Compound	Case	Theory	Remark	Segregation energy from the film's middle (negative if favorable) [eV per Mg]
free-standing α-Al2O3(10-10) slab (corundum, R-3c) with 8 cation layers	indexed on a 4.8 × 4.8 × 13.0 Å cell, 2×1 cell, bare, doped with 2 Mg for Al and 1 O vacancy per 123 Å² cell, dopants in the outermost cation layer	r2SCAN on r2SCAN+rVV10 geometries	the same calculation in r2SCAN+rVV10 missed its lab check	-0.563